Crystal & Symmetry & Case & Functional & Remark & Result \\
\hline
monoclinic ZnHgSSe & Pm & - & Stillinger-Weber (force field) & - & shear modulus (Hill average) 25.43 GPa; Young's modulus (Hill average) 68.04 GPa; Poisson's ratio (Hill average) 0.338; longitudinal speed of sound in a polycrystal 3.975 km/s; transverse speed of sound in a polycrystal 1.966 km/s; elastic Debye temperature 228.4 K \\
hexagonal SnPd$_{6}$Sb$_{2}$ & P$\bar{6}$2m & (10$\bar{1}$0)-oriented surface, 6.4-Å-thick slab & WC & doubtful: it includes the strain energy of another functional's geometry & surface energy 1.27 J/m2 \\